First-principles data

At the LAK level, the (11-20) surface of ZnAlSbTe (R3m) (6.5 Å film) (remark: doubtful: it includes the strain energy of another functional's geometry) shows a surface energy per unit area of 0.51 J m-2.

At the DFT-PBEsol level, Hf3N2 (R-3c) shows an average volume per atom of 13.6 A^3/atom.